DFT results

Compound & Symmetry & Case & Theory & Remark & Result \\
\hline
TiTaAlC & P-6m2 & neutral Ne interstitial, 32-atom cell, from the pure elements & HSE06 hybrid DFT & doubtful: it includes the strain energy of another functional's geometry & formation energy E$_{f}$ 5.65 eV \\
PuAl4 & Imma & (100) surface, 8.8 Å film & DFT (PBEsol) & not the ground state & mean NN distance 2.760 Å; distance between the top and bottom atomic planes of the slab 6.807 Å; shortest interatomic contact 2.608 Å \\
Ba$_{3}$Mg$_{2}$ & P4/mmm & (101) slab, 12.6 Å thick film & HSE03 & - & D(E) averaged from about 0.2 eV below to about 0.2 eV above E$_{F}$ 1.078 states/eV per atom \\
LiLa2O3H & Immm & (010) surface, 7.5 Å film & BLYP & - & electron affinity 1.29 eV \\
Ga$_{4}$AlN$_{2}$P$_{3}$ & R3m & Pb incorporated on the Ga sublattice (site 3 of 4), 1 in every 12 substituted & r2SCAN meta-GGA & - & a-axis lattice constant 3.642 Å; c-axis length 44.51 Å; mean dopant–neighbour distance over the 4 closest atoms 2.582 Å; volumetric strain based on volume per atom 3.061 % \\
SnTe$_{3}$ & P4/mmm & (110) slab, 15.7 Å thick film & DFT (PBEsol) & doubtful & D(E) averaged from about 0.2 eV below to about 0.2 eV above E$_{F}$ 0.366 states/eV per atom \\
Ga$_{2}$Al$_{3}$O$_{8}$ & C2/m & (100) slab, 13.5 Å thick film & r2SCAN+rVV10 & - & electron work function 7.10 eV \\
ScAuO$_{3}$ & Cmmm & neutral native Au interstitial, 30-atom host supercell & vdW-DF2 & doubtful: the moment doesn't fit the electron count, so bands are partly filled on this k-mesh & net spin magnetic moment per cell 0.534 μB; highest spin magnetic moment among all atomic sites 0.245 μB \\